Computed values

HfWVC3 (P3m1); PET-OMat-S (machine-learned potential); single-crystal elastic constant C44: 209.6 GPa; polycrystalline Poisson's ratio ν (Hill average): 0.239; isotropic aggregate VP: 6.715 km/s; polycrystalline shear wave velocity: 3.932 km/s; θD from the mean sound velocity: 590.1 K
FeBi₂ScO₆ (R3, No. 146); PET-OMat-S (machine-learned potential); single-crystal elastic constant C44: 44.58 GPa; polycrystalline Poisson's ratio ν (Hill average): 0.298; isotropic aggregate VP: 4.703 km/s; polycrystalline shear wave velocity: 2.524 km/s; θD from the mean sound velocity: 352.7 K
ordered Cd₀.₅Hg₀.₅Te (P3m1, No. 156); Stillinger-Weber (force field); single-crystal elastic constant C44: 15.42 GPa; polycrystalline Poisson's ratio ν (Hill average): 0.323; isotropic aggregate VP: 3.059 km/s; polycrystalline shear wave velocity: 1.566 km/s; θD from the mean sound velocity: 161.5 K
MgSrF₄ (R3̄m, No. 166); GGA-PBEsol; single-crystal elastic constant C44: 54.13 GPa